Simulation summary

orthorhombic GeTe (germanium telluride) [Cmc21, #36] by an independent-particle absorption spectrum (r2SCAN+rVV10, shifted to HSE06's gap) -> birefringence at 589 nm 3.196, refractive index at 589 nm 3.67, calculated energy of the absorption threshold above the fundamental gap 0.17 eV; vs lab value: GeTe (R3m): refractive index = 6
monoclinic Mg2Zn3Si4P9 [C2, #5] by r2SCAN -> volume per atom 20 Å³/atom
rhombohedral Cs2KSbF6 [R3m, #160] by r2SCAN -> magnetization M 0.0 μB/atom
trigonal HfTiMo [P3m1, #156] by linear response in PBEsol -> λ 0.79
orthorhombic KBaOs4P4 [Cmmm, #65] by r2SCAN -> calculated VBM–CBM gap 0.0 eV
orthorhombic ZrNiSb [Pnma, #62] by r2SCAN -> logarithmic moment ω_log of the Eliashberg spectral function at the r2SCAN level 14.7 meV, electron–phonon coupling constant times mean square phonon energy 85 meV²
tetragonal GeS2 (germanium disulfide) [P42/nmc, #137], gap: HSE06, wavelength: 589, thickness: 500 by r2SCAN with independent particles and HSE06's gap -> variation of the optical absorption onset with polarisation 0.54 eV, linear absorption coefficient at a wavelength of 589 nm 0.00 per μm, maximum theoretical power conversion efficiency (PCE) of a solar absorber layer 500 nm thick 8.8 %, electronic contribution to the relative permittivity at the independent-particle level 5.46
tetragonal CsBH4 (cesium borohydride) [P4/nmm, #129] by r2SCAN+rVV10 -> heat of formation -0.5 eV atom⁻¹; vs lab value: CsBH4 (Fm-3m): formation enthalpy = -264 kJ/mol, or -0.456 eV/atom (298 K)
orthorhombic BaNi2Si [Pmmn, #59] by PBEsol with the coupling to phonons -> electronic specific heat coefficient γ 5.40 mJ/(mol K²)
Na5(HPO4)(PO4) [Cm] by r2SCAN -> heat of formation -2.2 eV atom⁻¹
rhombohedral Li2BiSe2Br [R3m, #160] by PBEsol -> average linear CTE at room temperature from full quasi-harmonic PBEsol calculations 19.3 ppm/K, degree of compensation of positive thermal expansion by NTE modes at room temperature, calculated with PBEsol 9 %, adiabatic temperature rise per unit pressure at room temperature (PBEsol) 10.5 K/GPa
trigonal Th2N2S [P-3m1, #164] by a calculation of effective masses (r2SCAN on HSE06's structure, without spin-orbit coupling) -> average hole effective mass 0.98 mₑ, conduction-band density of states effective mass 0.71 mₑ, smallest principal value of the conduction-band effective mass tensor 0.65 mₑ, maximum directional electron effective mass 0.98 mₑ, splitting between the lowest and next conduction bands at the conduction band minimum 1.67 eV, hole density-of-states effective mass 2.68 mₑ